tetragonal AlMoW2 (P4_2/mmc), Cd incorporated on the Al sublattice, site fraction 1/8; HSE06 hybrid DFT; DOS near E_F (about ±0.4 eV) 0.315 states/eV per atom
rhombohedral Cd7S2Te5 (R3m), neutral Te vacancy defect (site 4 of 5), 42-atom simulation cell; r2SCAN meta-GGA; average nearest-neighbor outward relaxation at the defect site -0.473 angstrom; maximum host-atom displacement 0.945 angstrom
(100)-oriented tetragonal NiCaGe surface (P4/nmm), film 12.4 angstroms in thickness; r2SCAN meta-GGA; surface formation energy 1.0 J m⁻²
CsAlTe2 (I4/mcm); HSE06 hybrid DFT; cell parameter a 9.239 angstrom; lattice constant c 7.153 angstrom; calculated density 4.515 g cm⁻³; mean NN distance 2.886 angstrom; shortest interatomic distance 2.655 angstrom
monoclinic ZnBeCu4Ge2Se6Te2 (Pm); PET-MAD-S 1.6 (machine-learned potential); G_VRH 27.66 GPa; polycrystalline Young's modulus (Hill) 72.03 GPa; highest zone-center phonon frequency of the computed cell 453.6 cm⁻¹; ΔE_mix vs. Cm Cu2ZnGeSe3Te and Cm Cu2BeGeSe3Te 3.867 meV atom⁻¹; polycrystalline Poisson's ratio ν (Hill average) 0.302; v_L (polycrystal) 4.181 km/s
(100)-oriented tetragonal PtFe8 surface (I4/mmm), film 8.6 angstroms in thickness; HSE06 hybrid DFT; WF 3.8 eV
La2CoSi (R3m), Ca substituting for La (site 1 of 2), 1 in 14; DFT (PBEsol); cell parameter a 4.034 angstrom; lattice constant c 22.61 angstrom; average distance from the impurity site to the 6 nearest atoms 3.035 angstrom; change in cell volume per atom -0.393 %
(11-20)-oriented trigonal ScBN2 surface (P3m1), film 4.6 angstroms in thickness; GW (G0W0@r2SCAN); calculated minimum direct band gap 2.920 eV